Computed values

r2SCAN gives the (10-11) surface of Ba2Pt3Ag8Cd6 (R-3m) a surface energy γ of 0.8 J m-2.
r2SCAN predicts that the AgNb<sub>2</sub>Se<sub>4</sub>(010) surface (Pnnm) has a surface energy γ of 0.3 J m-2.
r2SCAN+rVV10 predicts that the RbScTe<sub>2</sub>(10-17) surface (R-3m) has a surface energy γ of 0.4 J m-2.
r2SCAN gives the (20-1) surface of MgMnO3 (C2/m) (remark: may be polar) a surface energy γ of 1.3 J m-2.
r2SCAN+rVV10 gives the GeSi(011) surface (Pnma) a surface energy γ of 1.3 J m-2.
r2SCAN predicts that the (110) surface of CaCl<sub>2</sub> (calcium chloride) (Pa-3) has a surface energy γ of 0.3 J m-2.
r2SCAN predicts that the AuHf<sub>30</sub>SbC<sub>15</sub>TeBr<sub>28</sub>(001) surface (Cm) has a surface energy γ of 0.1 J m-2.
r2SCAN gives the Na<sub>2</sub>CaCl<sub>4</sub>(010) surface (Pbam) a surface energy γ of 0.2 J m-2.